Simulation summary

With r2SCAN+rVV10, we obtain for a shorted MFM stack of CoAl(110)/o-Hf0.5Zr0.5O2(001) (Pca21)/CoAl(110) (8 cation planes thick, ordered alloy, CsCl-type CoAl strained to fit the film, abrupt single-domain model, polarization counted from cubic fluorite, polarized from bottom to top, with one O moved from the film's outermost layer into the electrode at the bottom interface, one per 79 Å², neutral cell, planes counted from the interface that the polarization points away from) (remark: not checked against measurements; the electrode is strained by up to 6.9%) a defect-induced band-edge shift in cation plane 7 (referenced to EF) of 0.00 eV and a defect-induced band-edge shift in cation plane 8 (referenced to EF) of -0.01 eV.

With r2SCAN+rVV10, we obtain for the short-circuited IrO2(100)/Pca2_1-Hf0.5Zr0.5O2(001)/IrO2(100) heterostructure with each electrode terminated by its O plane (8 cation planes thick, ordered alloy, rutile IrO2 strained to fit the film, abrupt single-domain model, polarization counted from cubic fluorite, polarized from bottom to top, with one O moved from the film's outermost layer into the electrode at the top interface, one per 79 Å², neutral cell, planes counted from the interface that the polarization points away from) (remark: not checked against measurements; an electrode reconstructed; the film became distorted at an interface) a defect-induced band-edge shift in cation plane 7 (referenced to EF) of 0.00 eV and a defect-induced band-edge shift in cation plane 8 (referenced to EF) of 0.05 eV.

With r2SCAN+rVV10, we obtain for a short-circuited metal-insulator-metal stack (metal: W(110), insulator: wurtzite AlN(0001)) (8 cation planes thick, bcc W strained to fit the film, abrupt single-domain model, polarized from bottom to top, with one N moved from the film's outermost layer into the electrode at the bottom interface, one per 42 Å², neutral cell, planes counted from the interface that the polarization points away from) (remark: not checked against measurements) a defect-induced band-edge shift in cation plane 7 (referenced to EF) of 0.01 eV and a defect-induced band-edge shift in cation plane 8 (referenced to EF) of 0.01 eV.

With r2SCAN+rVV10, we obtain for a shorted MFM stack of RuAl(110)/o-Hf0.5Zr0.5O2(001) (Pca21)/RuAl(110) (8 cation planes thick, ordered alloy, CsCl-type RuAl strained to fit the film, abrupt single-domain model, polarization counted from cubic fluorite, polarized from bottom to top, with one O moved from the film's outermost layer into the electrode at the top interface, one per 79 Å², neutral cell, planes counted from the interface that the polarization points away from) (remark: not checked against measurements) a defect-induced band-edge shift in cation plane 7 (referenced to EF) of -0.09 eV and a defect-induced band-edge shift in cation plane 8 (referenced to EF) of 0.01 eV.

With r2SCAN+rVV10, we obtain for a hexagonal wurtzite Al0.67Sc0.33N(0001) slab between the Si-terminated (111) surfaces of two NiSi2 electrodes shorted together (8 cation planes thick, ordered alloy with zigzag chains of the rarer cation, fluorite-type NiSi2 strained to fit the film, abrupt single-domain model, polarized from bottom to top, with one N vacancy in the outermost layer at the bottom interface, one per 83 Å², neutral cell, planes counted from the interface that the polarization points away from) (remark: not checked against measurements) a defect-induced band-edge shift in cation plane 7 (referenced to EF) of 0.01 eV and a defect-induced band-edge shift in cation plane 8 (referenced to EF) of 0.01 eV.

With r2SCAN+rVV10, we obtain for the short-circuited Pt(110)/Pca2_1-Hf0.5Zr0.5O2(001)/Pt(110) heterostructure (8 cation planes thick, ordered alloy, fcc Pt strained to fit the film, abrupt single-domain model, polarization counted from cubic fluorite, polarized from bottom to top, with one O vacancy in the outermost layer at the top interface, one per 79 Å², neutral cell, planes counted from the interface that the polarization points away from) (remark: not checked against measurements; the electrode is strained by up to 5.7%; an electrode reconstructed) a defect-induced band-edge shift in cation plane 7 (referenced to EF) of -0.17 eV and a defect-induced band-edge shift in cation plane 8 (referenced to EF) of -0.09 eV.

With r2SCAN+rVV10, we obtain for the short-circuited Mo(110)/Pca2_1-Hf0.5Zr0.5O2(001)/Mo(110) heterostructure (8 cation planes thick, ordered alloy, bcc Mo strained to fit the film, abrupt single-domain model, polarization counted from cubic fluorite, polarized from bottom to top, with one O vacancy between cation planes 1 and 2 from the bottom, on a site that is threefold in the bulk, one per 79 Å², neutral cell, planes counted from the interface that the polarization points away from) (remark: not checked against measurements) a defect-induced band-edge shift in cation plane 7 (referenced to EF) of -0.05 eV and a defect-induced band-edge shift in cation plane 8 (referenced to EF) of -0.01 eV.

Calculations on a hexagonal wurtzite AlN(0001) slab between the O-terminated (101) surfaces of two IrO2 electrodes shorted together (8 cation planes thick, rutile IrO2 strained to fit the film, single domain, polarized from bottom to top, with one N moved from the film's outermost layer into the electrode at the top interface, one per 50 Å², neutral cell, planes counted from the interface that the polarization points away from) with r2SCAN+rVV10 (remark: not checked against measurements; an electrode reconstructed; the vacancy moved or changed its form; the defect is spread over several sites) yield a defect-induced band-edge shift in cation plane 7 (referenced to EF) of -0.38 eV and a defect-induced band-edge shift in cation plane 8 (referenced to EF) of -0.20 eV.